amorphous indium gallium zinc oxide with an atomic ratio of In:Ga:Zn = 4:1:1, O atom (bonded to 4 In; 2.79 Å from the defect) at an O vacancy (charge +2; the missing O was bonded to 2 In and 1 Ga; nearest metals In at 2.5 Å, Ga at 2.6 Å, In at 2.6 Å, In at 3.2 Å and In at 3.5 Å); LAK on r²SCAN geometries (remark: such values missed their lab check; a learned potential made the glass); quadrupole coupling C_Q of ¹⁷O -2.08 MHz
amorphous indium gallium zinc oxide with an atomic ratio of In:Ga:Zn = 1:4:1, O atom (bonded to 3 Ga; 2.94 Å from the defect) at interstitial H (charge -1; as a hydroxyl; nearest metals Zn at 2.4 Å, Ga at 2.5 Å, In at 2.6 Å, Zn at 2.7 Å and Zn at 2.7 Å); r²SCAN (remark: such values missed their lab check; a learned potential made the glass; it may ionize in a larger cell; metals trap two of the electrons, and in HSE06 such forms are almost never as stable as charge +1); quadrupole coupling C_Q of ¹⁷O 5.78 MHz; field-gradient asymmetry η 0.10
amorphous In-Ga oxide (In:Ga = 1:2), O atom (bonded to 2 In and 1 Ga; to 1 In and 2 Ga without the defect; 2.57 Å from the defect) at an O vacancy holding one H (charge -1; as H on metal; the missing O was bonded to 3 Ga; nearest metals Ga at 1.9 Å, Ga at 2.2 Å, Ga at 2.5 Å, Ga at 2.5 Å and Ga at 2.9 Å); r²SCAN (remark: such values missed their lab check; a learned potential made the glass; metals trap two of the electrons, and in HSE06 such forms are almost never as stable as charge +1; includes a lasting rearrangement of the glass; the sign means little, as η is near 1); quadrupole coupling C_Q of ¹⁷O 3.45 MHz; field-gradient asymmetry η 0.95
amorphous Ga-Zn oxide (Ga:Zn = 1:5), O atom (bonded to 1 Ga and 3 Zn; 3.01 Å from the defect) at an O vacancy (charge +2; the missing O was bonded to 1 Ga and 2 Zn; nearest metals Zn at 2.2 Å, Zn at 2.3 Å, Ga at 2.7 Å, Ga at 3.1 Å and Zn at 3.3 Å); HSE06 on r²SCAN geometries (remark: such values missed their lab check; a learned potential made the glass; includes a lasting rearrangement of the glass); quadrupole coupling C_Q of ¹⁷O -2.04 MHz